DFT results

Crystal, Space group, Case, Method, Remark, Result
Ta6VCr2Co3, Immm, -, PBEsol+DMFT, -, largest long-lived d-shell local moment in the paramagnetic state 0.580 μ_B; max. instantaneous d moment 1.784 μ_B; quasiparticle mass enhancement 1.642
Co2MnAl, P4/mmm, -, PBEsol+DMFT, -, largest long-lived d-shell local moment in the paramagnetic state 3.233 μ_B; max. instantaneous d moment 3.457 μ_B
Zr3IrNi2Zn3, P-62m, -, PBEsol+DMFT, -, largest long-lived d-shell local moment in the paramagnetic state 0.031 μ_B; max. instantaneous d moment 1.025 μ_B; quasiparticle mass enhancement 1.049
NaLaVO4, P4/nmm, -2.25% uniaxial strain along [001], PBEsol+DMFT, not the ground state, largest long-lived d-shell local moment in the paramagnetic state 0.986 μ_B; max. instantaneous d moment 1.577 μ_B
Nd2Ni2Ga, Immm, -, PBEsol+DMFT, -, largest long-lived d-shell local moment in the paramagnetic state 0.050 μ_B; max. instantaneous d moment 1.012 μ_B; quasiparticle mass enhancement 1.122
MnSiAl, P42/mmc, -, PBEsol+DMFT, -, largest long-lived d-shell local moment in the paramagnetic state 0.846 μ_B; max. instantaneous d moment 2.001 μ_B; quasiparticle mass enhancement 2.245
Ni2AuPb, Fm-3m, -, PBEsol+DMFT, -, largest long-lived d-shell local moment in the paramagnetic state 0.089 μ_B; max. instantaneous d moment 0.955 μ_B; quasiparticle mass enhancement 1.474
NiPt2Cu2Ga, P2/m, -, PBEsol+DMFT, -, largest long-lived d-shell local moment in the paramagnetic state 0.144 μ_B; max. instantaneous d moment 0.995 μ_B; quasiparticle mass enhancement 1.258
RhGa, Pm-3m, same cell size and shape as CoGa, PBEsol+DMFT, -, largest long-lived d-shell local moment in the paramagnetic state 0.000 μ_B; max. instantaneous d moment 1.129 μ_B; quasiparticle mass enhancement 1.057
RhBiSe, P213, -, PBEsol+DMFT, -, largest long-lived d-shell local moment in the paramagnetic state 0.000 μ_B; max. instantaneous d moment 1.162 μ_B
Ti4ZnInO2, P-6m2, "biaxial ε∥ = +1.2%, (10-10) plane", PBEsol+DMFT, -, largest long-lived d-shell local moment in the paramagnetic state 0.249 μ_B; max. instantaneous d moment 1.644 μ_B; quasiparticle mass enhancement 1.298
ZrTiC2, Pmmn, -, PBEsol+DMFT, -, largest long-lived d-shell local moment in the paramagnetic state 0.000 μ_B; max. instantaneous d moment 1.475 μ_B; quasiparticle mass enhancement 1.022
NbO, Pm-3m, -, PBEsol+DMFT, -, largest long-lived d-shell local moment in the paramagnetic state 0.106 μ_B; max. instantaneous d moment 1.582 μ_B; quasiparticle mass enhancement 1.134
Sr2Au2NiO2Se2, I4/mmm, same cell size and shape as Sr2Ag2NiO2Se2, PBEsol+DMFT, -, largest long-lived d-shell local moment in the paramagnetic state 1.806 μ_B; max. instantaneous d moment 1.864 μ_B
HfTaCoNi, Amm2, -, PBEsol+DMFT, -, largest long-lived d-shell local moment in the paramagnetic state 0.113 μ_B; max. instantaneous d moment 1.440 μ_B; quasiparticle mass enhancement 1.143
CrSiTe3, R-3, "ε_[1-100] = +1.6%, uniaxial", PBEsol+DMFT, -, largest long-lived d-shell local moment in the paramagnetic state 3.463 μ_B; max. instantaneous d moment 3.656 μ_B
half-Heusler MnCoTe, -, "ε_[111] = -1.5%, uniaxial", PBEsol+DMFT, -, largest long-lived d-shell local moment in the paramagnetic state 3.688 μ_B; max. instantaneous d moment 3.807 μ_B
Fe7NiN2, I4/mmm, -, PBEsol+DMFT, -, largest long-lived d-shell local moment in the paramagnetic state 2.759 μ_B; max. instantaneous d moment 2.907 μ_B
La2Rh3Ni, R-3m, -, PBEsol+DMFT, -, largest long-lived d-shell local moment in the paramagnetic state 0.116 μ_B; max. instantaneous d moment 1.224 μ_B; quasiparticle mass enhancement 1.283
TiPtNi2, Cmcm, -, PBEsol+DMFT, -, largest long-lived d-shell local moment in the paramagnetic state 0.055 μ_B; max. instantaneous d moment 1.595 μ_B; quasiparticle mass enhancement 1.320
VRuFe4, F-43m, -, PBEsol+DMFT, -, largest long-lived d-shell local moment in the paramagnetic state 1.275 μ_B; max. instantaneous d moment 2.163 μ_B; quasiparticle mass enhancement 2.815
Co8Al3C, P422, -, PBEsol+DMFT, -, largest long-lived d-shell local moment in the paramagnetic state 0.556 μ_B; max. instantaneous d moment 1.499 μ_B; quasiparticle mass enhancement 1.992
Rh2CuGe, Fm-3m, -, PBEsol+DMFT, -, largest long-lived d-shell local moment in the paramagnetic state 0.053 μ_B; max. instantaneous d moment 1.164 μ_B; quasiparticle mass enhancement 1.129
RuAl3, Cmcm, same cell size and shape as NiAl3, PBEsol+DMFT, -, largest long-lived d-shell local moment in the paramagnetic state 0.060 μ_B; max. instantaneous d moment 1.321 μ_B; quasiparticle mass enhancement 1.065